{"compound": "MgZnSn2O6", "space_group": "R3", "method": "SevenNet-0 (machine-learned potential)", "elastic constant C44 [GPa]": 38.57, "Poisson's ratio from the Hill-averaged bulk and shear moduli": 0.340, "longitudinal sound speed in the polycrystalline material [km s⁻¹]": 5.962, "polycrystalline shear wave velocity [km s⁻¹]": 2.932, "θ_D^el [K]": 430.2}
{"compound": "tetragonal TiTaAl2", "space_group": "P4/mmm", "method": "PET-OMat-S (machine-learned potential)", "elastic constant C44 [GPa]": 113.4, "Poisson's ratio from the Hill-averaged bulk and shear moduli": 0.273, "longitudinal sound speed in the polycrystalline material [km s⁻¹]": 5.572, "polycrystalline shear wave velocity [km s⁻¹]": 3.113, "θ_D^el [K]": 405.1}
{"compound": "Ru", "space_group": "Fm-3m", "method": "PBE", "elastic constant C44 [GPa]": 241.3, "Poisson's ratio from the Hill-averaged bulk and shear moduli": 0.249, "longitudinal sound speed in the polycrystalline material [km s⁻¹]": 6.732, "polycrystalline shear wave velocity [km s⁻¹]": 3.890, "θ_D^el [K]": 536.4, "measured": "Ru (P63/mmc): longitudinal speed of sound 6530 m/s, or 6.53 km/s; Ru (hcp, P63/mmc): Poisson's ratio 0.25 (298 K, annealed), transverse speed of sound 3740 m/s; Ru (hexagonal, P63/mmc): Debye temperature 600 K (approximate)"}
{"compound": "In2Al3NP4", "space_group": "R3m", "method": "GFN1-xTB (tight binding)", "elastic constant C44 [GPa]": 23.78, "Poisson's ratio from the Hill-averaged bulk and shear moduli": 0.329, "estimated Vickers hardness (empirical correlation) [GPa]": 3.950, "longitudinal sound speed in the polycrystalline material [km s⁻¹]": 5.474, "polycrystalline shear wave velocity [km s⁻¹]": 2.765, "θ_D^el [K]": 330.6}
{"compound": "ScBi2AlO6", "space_group": "R3", "method": "PET-OMat-S (machine-learned potential)", "elastic constant C44 [GPa]": 48.94, "Poisson's ratio from the Hill-averaged bulk and shear moduli": 0.286, "longitudinal sound speed in the polycrystalline material [km s⁻¹]": 4.934, "polycrystalline shear wave velocity [km s⁻¹]": 2.703, "θ_D^el [K]": 384.5}
{"compound": "tetragonal Co2PtPd", "space_group": "P4mm", "method": "SevenNet-l3i5 (machine-learned potential)", "elastic constant C44 [GPa]": 97.10}
{"compound": "trigonal Pb2SnSe3", "space_group": "P-3m1", "method": "PBE", "elastic constant C44 [GPa]": 41.20, "Poisson's ratio from the Hill-averaged bulk and shear moduli": 0.252, "longitudinal sound speed in the polycrystalline material [km s⁻¹]": 3.410, "polycrystalline shear wave velocity [km s⁻¹]": 1.963, "θ_D^el [K]": 210.5}
{"compound": "trigonal Ir4CoAl3", "space_group": "P3m1", "method": "PET-OMat-S (machine-learned potential)", "elastic constant C44 [GPa]": 91.83}
{"compound": "tetragonal Sc2V2IrCu", "space_group": "P4/mmm", "method": "SevenNet-l3i5 (machine-learned potential)", "elastic constant C44 [GPa]": 42.77, "Poisson's ratio from the Hill-averaged bulk and shear moduli": 0.380, "longitudinal sound speed in the polycrystalline material [km s⁻¹]": 4.489, "polycrystalline shear wave velocity [km s⁻¹]": 1.975, "θ_D^el [K]": 261.5}
{"compound": "hexagonal InGa2N3", "space_group": "P6_3mc", "method": "SevenNet-l3i5+D3(BJ) (machine-learned potential)", "elastic constant C44 [GPa]": 59.99, "Poisson's ratio from the Hill-averaged bulk and shear moduli": 0.300, "estimated Vickers hardness (empirical correlation) [GPa]": 10.81, "longitudinal sound speed in the polycrystalline material [km s⁻¹]": 6.278, "polycrystalline shear wave velocity [km s⁻¹]": 3.354, "θ_D^el [K]": 475.8}
{"compound": "cubic Lu2ZnS4", "space_group": "Fd-3m", "method": "PBEsol+D3(BJ)", "elastic constant C44 [GPa]": 36.05, "Poisson's ratio from the Hill-averaged bulk and shear moduli": 0.341, "longitudinal sound speed in the polycrystalline material [km s⁻¹]": 4.356, "polycrystalline shear wave velocity [km s⁻¹]": 2.139, "θ_D^el [K]": 257.4}
{"compound": "PbSi6C7", "space_group": "R3m", "method": "MACE-MPA-0 (machine-learned potential)", "elastic constant C44 [GPa]": 106.2, "Poisson's ratio from the Hill-averaged bulk and shear moduli": 0.248, "longitudinal sound speed in the polycrystalline material [km s⁻¹]": 8.960, "polycrystalline shear wave velocity [km s⁻¹]": 5.185, "θ_D^el [K]": 755.3}
{"compound": "In2SeS", "space_group": "R3m", "method": "SevenNet-l3i5+D3(BJ) (machine-learned potential)", "elastic constant C44 [GPa]": 8.04}
{"compound": "rhombohedral Ga5AlP3Sb3", "space_group": "R3", "method": "PET-OMat-S (machine-learned potential)", "elastic constant C44 [GPa]": 23.77, "Poisson's ratio from the Hill-averaged bulk and shear moduli": 0.275, "estimated Vickers hardness (empirical correlation) [GPa]": 4.469, "longitudinal sound speed in the polycrystalline material [km s⁻¹]": 4.579, "polycrystalline shear wave velocity [km s⁻¹]": 2.553, "θ_D^el [K]": 287.9}
{"compound": "rhombohedral MgCdSe2", "space_group": "R-3m", "method": "PET-MAD-S 1.6 (machine-learned potential)", "elastic constant C44 [GPa]": 33.81}
{"compound": "hexagonal Zn2SeTe", "space_group": "P-6m2", "method": "MACE-MPA-0 (machine-learned potential)", "elastic constant C44 [GPa]": 4.16, "Poisson's ratio from the Hill-averaged bulk and shear moduli": 0.434, "longitudinal sound speed in the polycrystalline material [km s⁻¹]": 3.374, "polycrystalline shear wave velocity [km s⁻¹]": 1.153, "θ_D^el [K]": 139.9}